First-principles data

Q: What does r²SCAN give for tetragonal lanthanum iron germanide LaFeGe (I41md, tetragonal) (remark: not the ground state)?
A: The density is 6.500 g/cm³, the mean distance to the nearest neighbour is 2.710 Å, the lattice constant a is 4.299 Å, the lattice constant c is 14.78 Å and the mean distance from the Fe site to its 3 nearest neighbours is 2.473 Å.

Task: estimate the r²SCAN result for Zr2TaMo3 (P2/m).
Answer: density 10.09 g/cm³, mean distance to the nearest neighbour 2.762 Å, lattice constant a 2.925 Å, lattice constant b 4.441 Å, lattice constant c 8.254 Å and β of the conventional cell 92.14 °

Q: What does r²SCAN+rVV10 give for orthorhombic zinc copper oxide ZnCu3O4 (Pmm2, orthorhombic)?
A: The density is 6.326 g/cm³, the mean distance to the nearest neighbour is 1.930 Å, the lattice constant a is 3.927 Å, the lattice constant b is 6.664 Å, the lattice constant c is 3.210 Å and the mean distance from the Cu site to its 4 nearest neighbours is 1.954 Å.

Task: estimate the HSE06 result for triclinic B2Al2NAs2P (P1, triclinic).
Answer: density 3.972 g/cm³, mean distance to the nearest neighbour 1.866 Å, lattice constant a 4.956 Å, lattice constant b 4.968 Å, lattice constant c 5.677 Å and mean distance from P to its 2 nearest neighbours 2.006 Å

Q: What does r²SCAN give for rhombohedral lithium iridium telluride LiIrTe2 (R-3m, rhombohedral)?
A: The density is 8.090 g/cm³, the mean distance to the nearest neighbour is 2.777 Å, the lattice constant a is 4.018 Å, the lattice constant c is 20.01 Å and the mean distance from the Te site to its 6 nearest neighbours is 2.868 Å.

Q: What does GGA-PBEsol give for rhombohedral CdHfNAs (R-3m, rhombohedral)?
A: The density is 8.904 g/cm³, the mean distance to the nearest neighbour is 2.464 Å, the lattice constant a is 3.507 Å, the lattice constant c is 39.91 Å and the mean distance from the Hf site to its 4 nearest neighbours is 2.106 Å.

Task: estimate the r²SCAN result for monoclinic Zn2Be2SeTe3 (Cm, monoclinic).
Answer: density 5.282 g/cm³, mean distance to the nearest neighbour 2.407 Å, lattice constant a 13.43 Å, lattice constant b 4.083 Å, lattice constant c 7.100 Å and β of the conventional cell 99.57 °

Q: What does r²SCAN give for monoclinic SnSiS2Se2 (C2, monoclinic)?
A: The density is 3.712 g/cm³, the mean distance to the nearest neighbour is 2.229 Å, the lattice constant a is 8.299 Å, the lattice constant b is 9.494 Å, the lattice constant c is 5.797 Å and the β of the conventional cell is 133.7 °.